With PBE0-D3(BJ)//ωB97X-D3(BJ), we obtain for the gas-phase dissociation AlMe2(NEt2) → AlMe2 + NEt2 (remark: not checked against measurements) a bond dissociation energy at 0 K of 3.80 eV.
With ωB97M-V//ωB97X-D3(BJ), we obtain for the gas-phase dissociation CH2tBu → CH3C(CH)(CH3)2 + H (parent molecule: neopentyl radical) (remark: not checked against measurements; a ground state's spin is unsure) a bond dissociation energy at 0 K of 4.62 eV.